{"formula": "monoclinic HfO2", "case": "nearest-neighbor O_i–Si_Hf pair, charge 0, on the O site with 4 Hf at 2.14 to 2.25 Å, atom: O with 3 Hf at 2.03 to 2.07 Å and 1 O at 2.28 Å, 2.3 Å from the defect", "xc": "r2SCAN ΔSCF", "remark": "such values missed their lab check", "O 1s core-level shift relative to the same site in the perfect crystal [eV]": -0.77, "O 1s BE shift referenced to the mean over O sites in the pristine host [eV]": -0.52, "O 1s BE shift due to initial-state effects, relative to the same lattice site in the pristine bulk [eV]": -0.77, "core-hole screening component of the oxygen 1s XPS chemical shift vs. the same crystallographic site in the defect-free crystal [eV]": 0.00}
{"formula": "amorphous Ga-Zn oxide (Ga:Zn = 1:5)", "case": "Zn atom (bonded to 4 O; 2.80 Å from the defect) at interstitial H (charge +1; as a hydroxyl; nearest metals Zn at 2.4 Å, Zn at 2.6 Å, Zn at 2.6 Å, Zn at 2.6 Å and Zn at 2.7 Å)", "xc": "DFT-r2SCAN", "remark": "not checked against measurements; a learned potential made the glass; without the cell's charged background, about 0.2 eV higher per unit of positive charge; with the core hole its sign may differ", "Zn 1s binding energy shift without final-state effects, relative to the Zn average in the defect-free film [eV]": 0.24, "initial-state zinc 1s core-electron binding energy minus that of the same atom without the defect [eV]": 0.08}
{"formula": "AlN(10-10) with coadsorbed NH2 and H, one on each first-layer Al and N atom, respectively", "case": "surface N atom (bonded to 2 H and Al, and to Al of the adsorbate; donating 2 H bonds to N; level with the adsorbate-free surface's top heavy atom) beside the adsorbed product of the step N-AlEt2* + NH3 → N-AlEt(NH2)* + C2H6 (earlier: AlEt3 monomer binds at N-H and loses Et as C2H6), surface concentration Γ = 1.08 nm⁻²", "xc": "HSE06 ΔSCF on r2SCAN+rVV10 geometries", "remark": "its lab check passed, but had no case like this; the product may have lower forms", "N 1s BE (vs. E_vac of the adsorbate-free surface, one-point calibration to experiment) [eV]": 402.68, "binding energy offset of the nitrogen 1s photoemission peak from the substrate's own peak [eV]": 1.74}
{"formula": "the reaction Al(CH3CH(CH2)CH3)* → Al* + CH3CH(CH2)CH3* on Al-terminated γ-TiAl(110)", "xc": "rev-vdW-DF2", "length of the breaking Al-C bond in the transition state [Å]": 2.68, "absolute value of the transition-state imaginary frequency, frozen slab [1/cm]": 104, "Bader charge on the adsorbate in the transition state (net) [e]": -0.90, "ZPE difference between transition state and initial state [eV]": -0.04}
{"formula": "hydroxylated wurtzite ZnO(0001), with 5.6 bridging OH per nm²", "case": "reaction O-H* + O-GaEt2* → (O)2GaEt* + C2H6 (later ligand exchange; following O-H* + GaEt3 → O-GaEt2* + C2H6; the grafted Ga is bonded to one O and one OH of the surface), 1.08 nm² cell", "xc": "r2SCAN+rVV10", "remark": "this method missed its lab check on barriers; may be largely strain; the polar slab has an unscreened field", "activation energy barrier (Ea) [eV]": 1.32, "activation energy of the reverse reaction starting from the adsorbed products [eV]": 0.90}
{"formula": "clean (1-102) face of α-phase Al2O3", "case": "etch step HBr(g) → Br (on 1 Al) + H (on 1 O) (HBr splitting its H-Br bond, starting over Al and O), 1.22 nm² surface cell", "xc": "HSE06-D3(BJ)//r2SCAN+rVV10", "computed E_gap (thin slab, incl. surface states, before reaction) [eV]": 5.74, "energy of the highest occupied state of the initial slab, referenced to vacuum [eV]": -7.38, "vacuum-aligned LUMO level of the starting slab [eV]": -1.64, "computed Eg of the thin slab with adsorbed products, surface states included [eV]": 5.43}
{"formula": "Ru_i in amorphous TiSi", "case": "initial guess: largest voids, structure relaxed, mean across sites", "xc": "DFT-r2SCAN", "remark": "a learned potential made the glass", "q_Bader(Ru) at the energy minimum [e]": -1.47, "atoms-in-molecules (AIM) volume of Ru at its stable site [Å3]": 19.5, "μ(Ru) at the equilibrium site [Bohr magnetons]": 0.0, "first-neighbour distance of the Ru atom at its local energy minimum [Å]": 2.30}
{"formula": "asymmetric 26.5° grain boundary (7 -12 4)/(-13 -6 2) (Σ19) in fcc Rh", "xc": "LAK + Landauer transport", "remark": "the same calculation in r2SCAN missed its lab check", "specific resistance [fΩ m²]": 0.401, "average reflection probability R for electrons incident from the (7 -12 4) grain [%]": 48.2, "average reflection probability R for electrons incident from the (-13 -6 2) grain [%]": 49.0, "ballistic Landauer conductance per unit area [×10¹⁵ S/m²]": 1.211}
{"formula": "the reaction HCOO* → HCO* + O* on Ru(10-15)", "xc": "RPBE//rev-vdW-DF2", "remark": "not checked against measurements", "surface reaction energy ΔE, each adsorbate in its own cell [eV]": 0.26}
{"formula": "OH* + * → H* + O* on Si-terminated Mo3Si(110), with * a surface site", "xc": "optB88-vdW//rev-vdW-DF2", "remark": "the same calculation in rev-vdW-DF2 missed its lab check", "activation barrier relative to the adsorbed reactant [eV]": 1.06}
{"formula": "isolated neutral B–Sc diatomic system", "case": "most stable electronic state found within the spin-unrestricted approach", "xc": "scalar-relativistic r2SCAN", "⟨S²⟩ at 0.8 Å": 0.00, "⟨S²⟩ at 0.9 Å": 0.00, "⟨S²⟩ at 1 Å": 0.00, "⟨S²⟩ at 1.1 Å": 0.00, "⟨S²⟩ at 1.2 Å": 0.00, "⟨S²⟩ at 1.3 Å": 0.00}
{"formula": "anatase TiO2", "sg": "I41/amd", "case": "N on O's site next to interstitial H, charge +1, spin 1/2, about Cs symmetry", "xc": "DFT-HSE06", "remark": "this charge is never the stable one", "summed spin population Σρ(H) [electrons]": 0.05, "summed spin population Σρ(N) [electrons]": 0.77, "summed spin population Σρ(O) [electrons]": 0.21, "summed spin population Σρ(Ti) [electrons]": -0.04}